DFT results

bare Ge(111), with adatoms and rest atoms (2×2) / HSE06//r2SCAN+rVV10 (remark: a thin slab's edges, which may be those of its other face) / valence band maximum relative to vacuum: -4.72 eV / absolute CBM position (vacuum level at 0): -4.11 eV
fluorinated monoclinic HfO2(-111), with 18.3 F per nm² / HSE06//r2SCAN+rVV10 (remark: the surface is metastable, as it has a lower form; a thin slab's edges, which may be those of its other face) / valence band maximum relative to vacuum: -10.55 eV / absolute CBM position (vacuum level at 0): -4.21 eV
GaN(0001), with three F for every four top Ga atoms / HSE06//r2SCAN+rVV10 (remark: the slab has an unscreened polarization field; a thin slab's edges, which may be those of its other face) / valence band maximum relative to vacuum: -8.98 eV / absolute CBM position (vacuum level at 0): -5.65 eV
α-cristobalite SiO2(101) with 4.9 NH2 per nm² / HSE06//r2SCAN+rVV10 (remark: the surface is metastable, as it has a lower form; a thin slab's edges, which may be those of its other face) / valence band maximum relative to vacuum: -6.70 eV
free-standing monolayer 2H-WSe2 / r2SCAN+rVV10 (remark: such values missed their lab check) / VBM relative to the vacuum level: -5.34 eV
free-standing monolayer 1T-PtS2 / r2SCAN+rVV10+SOC (remark: such values missed their lab check) / VBM relative to the vacuum level: -6.60 eV
hydroxylated rutile SnO2(110), with 4.7 terminal OH and 4.7 bridging OH per nm² / r2SCAN+rVV10 (remark: a thin slab's edges, which may be those of its other face) / valence band maximum relative to vacuum: -7.49 eV / absolute CBM position (vacuum level at 0): -5.21 eV
Si(100)-(2×1), with one Cl on each dimer atom / HSE06//r2SCAN+rVV10 (remark: a thin slab's edges, which may be those of its other face) / valence band maximum relative to vacuum: -6.49 eV / absolute CBM position (vacuum level at 0): -4.80 eV